Computed values

| compound | symmetry | system | functional | remark | result |
|---|---|---|---|---|---|
| the reaction SiBrI2* → SiI2* + Br* on Si/Ti-terminated C54-TiSi2(131) (axes a < b < c) | - | - | r²SCAN+rVV10//rev-vdW-DF2 | not checked against measurements | ΔE_rxn (species adsorbed separately) -0.48 eV |
| glassy Ga₂O₃ | - | Ga atom (bonded to 4 O; 3.60 Å from the defect) at interstitial H (charge -1; as H on metal; nearest metals Ga at 1.5 Å, Ga at 3.0 Å, Ga at 3.1 Å, Ga at 3.1 Å and Ga at 3.2 Å) | r2SCAN | such values missed their lab check; a learned potential made the glass; usually not the lowest form at this charge | quadrupole interaction constant C_Q of the ⁷¹Ga nucleus -24.1 MHz; EFG asymmetry parameter η 0.59 |
| gas-phase dissociative ionization e⁻ + Mo(NMe2)4 → Mo(NMe2)3 + NMe2⁺ + 2 e⁻ | - | - | B2GP-PLYP-D3(BJ)//ωB97X-D3(BJ) | not checked against measurements; a ground state's spin is unsure; the ion is taken intact, though it has a lower isomer | 0 K thermochemical threshold energy 11.96 eV |
| ZnO (zinc oxide) | - | V_O–V_O center, total magnetic moment 0 μB for q = +2 and 1 μB for q = +1 | HSE06 | one charge is never the lowest (negative U); such energies were too low in their lab check | vertical optical ionization energy, electron to the conduction band, initial charge state +1 1.66 eV; vertical emission energy for radiative hole capture at charge state +1 0.89 eV |
| NH₂/NH-terminated β-Si₃N₄(0001) (6.0 NH₂/nm², 6.0 NH/nm²) | - | etch step (*N)ZrF3 + HF(g) → *NH + ZrF4(g) (HF breaking the last Zr-N back bond; once the site has reacted with 2 HF; Zr in place of the reacting Si atom; the site also has a dative bond to *NH2), simulation cell of 1.50 nm² | transition-state theory on RPBE//r²SCAN+rVV10 | r2SCAN+rVV10 missed its lab check on barriers; the products lie above the transition state | log10 of the elementary-step rate per free surface site in s⁻¹ from the gas at p = 1 Torr and T = 250 °C -3.1; log10 of the elementary-step rate per free surface site in s⁻¹ from the gas at p = 1 Torr and T = 600 °C -0.9 |
| bare Si(100), with buckled dimers (p(2×2)) | - | O atom (bonded to H and C) of intact adsorbed hexafluoroacetylacetone (enol), coverage 0.85 per nm² | HSE06 ΔSCF on r²SCAN+rVV10 geometries | not checked against measurements | core-level O 1s binding-energy shift (relative to O bonded to H and C in gaseous Hhfac) -2.50 eV |
| gaseous CHI | - | name: iodomethylene | ωB97M-V//ωB97X-D3(BJ) | a ground state's spin is unsure | contribution of carbon 2p atomic orbitals to the molecular orbital that loses an electron on vertical ionization 44 %; contribution of iodine 5p atomic orbitals to the molecular orbital that loses an electron on vertical ionization 38 %; contribution of carbon 2s atomic orbitals to the molecular orbital that loses an electron on vertical ionization 14 %; root-mean-square radius of the orbital emptied on vertical ionisation 1.7 Å |
| hydroxylated monoclinic HfO2(-111), with 2.3 terminal OH and 2.3 bridging OH per nm² | - | F atom (bonded to Hf of the surface) of reacted ClF3 (split into ClF2 (on Hf) and F (on Hf)), coverage 0.76 per nm² | r²SCAN on r²SCAN+rVV10 geometries | other products may be lower | Q_Bader of F (ground state) -0.68 e; q_Bader(F) with the core hole (hole charge included) 0.01 e; increase in the adsorbate's Bader electron population with the core hole (an overestimate of the charge transfer) 0.20 |
| Si₂₂C₂₂O₃₃H₆₆ model of organosilicate glass (SiCOH) with a methyl-to-silicon ratio of 1 | - | one H2 molecule, transition-state geometry, bottleneck of one simulation cell, centered 2.13 Å from the nearest atom of the unperturbed host, shortest guest–host contact 2.26 Å (H···H) | r²SCAN+rVV10 | the glass is a bond-switching model | highest harmonic frequency of the guest (host atoms fixed) 4390 1/cm; harmonic wavenumber ν̃ of the 2nd highest guest mode in a rigid glass matrix 330 1/cm; 3rd highest harmonic vibrational wavenumber of the guest in the rigid glass 320 1/cm; 4th highest harmonic frequency of the guest (host atoms fixed) 300 1/cm; 5th highest harmonic frequency of the guest (host atoms fixed) 220 1/cm |
| amorphous SiO₂ with 4.1 OH per 100 Å² of surface | - | reaction C4H7O2* + H* → C3H8 + CO2* at a full inhibitor layer of butanoic acid (bound by nPrCOOH + OH* → C4H7O2* + H2O; 3.4 per nm²), A = 1.45 nm² per cell | HSE06-D3(BJ)//r²SCAN+rVV10 | r2SCAN+rVV10 missed its lab check on layers' densities and losses; one patch of a glass that a learned potential made; the slab has a lower form | ΔE_rxn (separated products) 1.92 eV |
| 4H-silicon carbide | - | Zn_C defect, 4H, C(h) site, neutral charge state, 2 unpaired electrons, defect concentration 1×10²⁰ cm⁻³, directionally averaged | PBEsol (partly with r²SCAN force constants) + T-matrix and Boltzmann transport | the same calculation in r2SCAN missed its lab check; leaves out scattering by the defect's spin or reorientation; may not be converged in the phonon mesh; from a small supercell, whose images affect the defect strongly; sensitive to a small gap between the defect's levels | phonon thermal conductivity at room temperature with the defect's mass mismatch but unchanged force constants 206 W m⁻¹ K⁻¹; κ_L (300 K, defect IFC perturbation only) 140 W m⁻¹ K⁻¹ |
| bare Ru(0001) | - | HCOOH adsorbed, 1.01 nm² cell | rev-vdW-DF2//r²SCAN+rVV10 | this method missed its lab check on desorption | energy change on adsorption of the intact molecule (negative if bound) -0.82 eV |
| MoSi₂ (molybdenum disilicide) | I4/mmm | free-standing (001) nanofilm (thickness 0.39 nm), [110] transport at 300 K, 3 atomic layers, two Si-terminated surfaces with an as-cut outer Si–Mo interlayer distance of 1.29 Å | PBEsol on rescaled r²SCAN geometries | not checked against measurements; the relaxation wasn't fully converged; functionals differ widely on its moments | ballistic-limit G/W (chemical potential shift Δμ = -0.2 eV) 6.83 G₀/nm; ballistic-limit G/W (chemical potential shift Δμ = -0.1 eV) 7.19 G₀/nm; ballistic-limit G/W (chemical potential shift Δμ = +0.1 eV) 7.77 G₀/nm; ballistic-limit G/W (chemical potential shift Δμ = +0.2 eV) 6.79 G₀/nm |
| pristine NiSi(010) in the Pnma setting, where b is the smallest lattice parameter | - | reaction [C4H9S]* + HfCl4 → Cl* + [C4H9S]HfCl3 at a full inhibitor layer of butanethiol (bound by BuSH → C4H9S* + H*; 4.4 per nm²), less one molecule per cell,, lateral cell area 1.13 nm², under 10 Pa of gas | transition-state theory on optB88-vdW//r²SCAN+rVV10 | not checked against measurements; from a constrained structure, not a true saddle; the reference layer relaxed to a lower form; the separated products may be too high; the slab has a lower form; with estimated vibrations | log10 of the net turnover frequency in s⁻¹ at 150 °C, neglecting competing reactions -7.9; log10 of the net turnover frequency in s⁻¹ at 250 °C, neglecting competing reactions -4.0; log10 of the net turnover frequency in s⁻¹ at 350 °C, neglecting competing reactions -2.3 |
| clean (100)-oriented TiN surface | - | reaction RuCp2 → C10H9Ru* + H* (by C-H scission, with the H going to the surface's N; RuCp2 = bis(cyclopentadienyl)ruthenium) at a full inhibitor layer of bis(dimethylamino)dimethylsilane (bound by SiMe2(NMe2)2 → SiC4H12N* + C2H6N*; 1.1 per nm²), less one molecule per cell,, A = 1.78 nm² per cell | r²SCAN+rVV10 | - | d(H–N) of the reacting pair at the TS 1.28 Å; d(C–H) of the reacting pair at the TS 1.49 Å; d(C–Ti) of the reacting pair at the TS 2.32 Å |
| Si-C bond-breaking step in wet etching of low-k SiCOH (modeled by the SiF₃-CH₃ cluster) by aqueous HF₂⁻ | - | with 4 extra explicit water molecules and 1 M etchant, via an associative route | r²SCAN-D4/SMD//B3LYP-D4 | this method missed its lab check | Gibbs energy ΔG of the post-reactive complex relative to the reactants at infinite separation (25 °C) -129.9 kJ/mol |
| a-InGaZnO₄ (low density, 5.24 g/cc) | - | O atom (bonded to 4 In at 2.11 to 2.37 Å), quenched structure 8, no defects | r²SCAN with semicore states | such values missed their lab check; a learned potential made the glass | ¹⁷O NMR quadrupolar coupling parameter C_Q -1.14 MHz |
| gas-phase dissociation SiMeF2⁺ → SiMeF⁺ + F | - | - | ωB97M-V//ωB97X-D3(BJ) | not checked against measurements | dissociation energy at 0 K 6.28 eV |
| aqueous-phase reaction of HO₂⁻ with the silicon cluster model Si(SiH₃)F₂-SiH₃ that breaks the Si–Si bond but not the O–O bond | - | with 3 extra explicit water molecules and 1 M etchant, via an associative route | ωB97M-V/C-PCM//B3LYP-D4 | this method missed its lab check; rough, as its top isn't a saddle | activation free energy at 25 °C (largest rise from the reactants or any earlier minimum, on or off the pathway) 80.2 kJ/mol; log₁₀(k_TST/s⁻¹) per bond (25 °C, [etchant] = 1 M) -1.2 |
| Ba₂ZrO₄ in the Ruddlesden-Popper structure | - | (001)-oriented film under -2% biaxial strain, space group I4/mmm | r²SCAN+rVV10 | not checked against measurements | average Ba–ligand bond length 2.851 Å; minimum first-shell bond length R_min of Ba 2.648 Å; effective CN of Ba atoms 8.8; greatest distance of any Ba atom from its ideal site 0.09 Å; average Zr–ligand bond length 2.074 Å; minimum first-shell bond length R_min of Zr 2.049 Å |
| aluminum–cerium co-doped tetragonal Hf₀.₅Zr₀.₅O₂ (P42/nmc), on 6.25% and 3.12% of cation sites respectively, with 1.56% of O sites vacant as compensation | - | unstressed, disorder represented by a single Zr₁₅Hf₁₄Al₂CeO₆₃ quasirandom cell | LDA | the same calculation in r2SCAN+rVV10 missed its lab check; the tetragonal cell is distorted, and is tetragonal only on average | relative energy with respect to the ferroelectric Pca2_1 phase -20.8 meV per formula unit |
| amorphous Ta2O5 with 4.7 OH per nm² | - | bis(ethylcyclopentadienyl)ruthenium adsorbed on a full inhibitor layer of ethanol (bound by EtOH + OH* → C2H5O* + H2O; 4.7 per nm²), 1.27 nm² cell | rev-vdW-DF2//r²SCAN+rVV10 | not checked against measurements; one patch of a glass that a learned potential made; the slab has a lower form | energy change on adsorption of the intact molecule (negative if bound) -0.56 eV |
| Si₂Cl₆ adsorbed on a freestanding MoS₂ monolayer with one S vacancy per 16 top-layer S sites | - | intact molecule, surface coverage 0.72 nm^-2 | r²SCAN+rVV10 | - | E_def,surf 0.00 eV; energy cost of distorting the adsorbate from its free geometry to its adsorbed geometry 0.03 eV; interaction energy between the distorted adsorbate and distorted surface -0.57 eV; nonlocal dispersion contribution to the adsorption energy -0.45 eV |
| Al | Fm-3m | cleavage through a sheet of Ta on Al sites in the (111) plane, 3.63 Ta per nm² or 1 per 4 primitive cells of the plane, neutral cell, cut between atomic planes 2.30 Å apart | RPBE on rescaled r²SCAN geometries | not checked against measurements | Griffith work of fracture after relaxation (both fracture surfaces together) 1.764 J m-2 |
| gaseous TiF2(OH) | - | name: difluoro(hydroxo)titanium | ωB97X-D3(BJ) | - | Hirshfeld charge on Ti 0.72 e; charge on each fluorine atom by Hirshfeld partitioning -0.27 e; sum of Hirshfeld atomic charges over the OH ligand -0.17 e; Hirshfeld N_α − N_β for the Ti atom 0.99; Hirshfeld spin population ρ_spin of each F 0.00; integrated spin density on the OH ligand (Hirshfeld partitioning) 0.01 |
| amorphous 1:1:2 indium-gallium-zinc oxide | - | Zn atom (bonded to 4 O; to 5 O without the defect; 2.36 Å from the defect) at an O vacancy holding two H (charge 0; as two H on metals; the missing O was bonded to 1 In, 1 Ga and 2 Zn; nearest metals In at 1.9 Å, Zn at 2.4 Å, Zn at 2.4 Å, Ga at 2.7 Å and Zn at 3.4 Å) | r2SCAN | not checked against measurements; a learned potential made the glass; includes a lasting rearrangement of the glass; with the core hole its sign may differ | initial-state Zn 1s core-level binding energy shift relative to the Zn average in the defect-free film 0.14 eV; initial-state zinc 1s core-electron binding energy minus that of the same atom without the defect -0.07 eV |
| EI fragmentation Ir(SiH₃)(CO)₂ + e⁻ → [SiH₃]⁺ + Ir(CO)₂ + 2e⁻ (gas phase) | - | - | CCSD(T)//ωB97X-D3(BJ) | not checked against measurements; includes a large, rough spin-orbit shift | 0 K thermochemical threshold energy 11.00 eV |
| reactant complex of the gas-phase ligand exchange Rh(MeCp)(chd) + AlH3 → RhH(chd) + AlH2(MeCp) | - | singlet; chd: 1,3-cyclohexadiene | PBE0-D3(BJ)//ωB97X-D3(BJ) | not checked against measurements | relative enthalpy ΔH at 298 K (isolated reactants taken as zero) -53.7 kJ/mol |
| boron-doped wurtzite GaN (8.33% of cation sites) | - | ε = -2% (biaxial), (0001) film, Ga₄₄B₄N₄₈ SQS supercell, collective wurtzite-to-wurtzite inversion via the layered-hexagonal geometry | r²SCAN+rVV10 | - | volume per cation at the transition state 22.95 Å³; c/a ratio at the transition state 1.845; calculated band gap (at the transition state) 2.48 eV |
| product complex of the gas-phase ligand exchange Mo(CH2CHCH2)Cp(CO)2 + AlH3 → MoHCp(CO)2 + AlH2(CH2CHCH2) | - | multiplicity: singlet | ωB97M-V//ωB97X-D3(BJ) | not checked against measurements | relative enthalpy ΔH at 298 K (isolated reactants taken as zero) -115.7 kJ/mol |
| Si(001) with an overlayer of SiO₂ (model 2) | - | O atom (bonded to 2 Si at 1.62 to 1.67 Å with an angle of 119°; 1.4 Å from the defect's centre; 1.3 Å into the Si from the interface) at a regular Si-Si bond with added H and NH2 (charge 0; 0.4 Å into the Si from the interface) in a stack | HSE06 | one small model of the interface | ground-state IAO charge of O -0.91 e |
| electron-induced loss of a singly charged hydrogen cation from gas-phase SiHBr₂ leaving neutral SiBr₂ and 2 free electrons | - | - | CCSD(T)//ωB97X-D3(BJ) | not checked against measurements | 0 K thermochemical threshold energy 15.61 eV |